[PET-MAD-S 1.6 (machine-learned potential)] ordered Al2SnTe0.5S0.5 (No. 82): lowest zone-center optical phonon frequency (negative if imaginary) = 63.89 cm^-1
[HSE06] Mo1 Ni3 (No. 47): lowest zone-center optical phonon frequency (negative if imaginary) = 119.9 cm^-1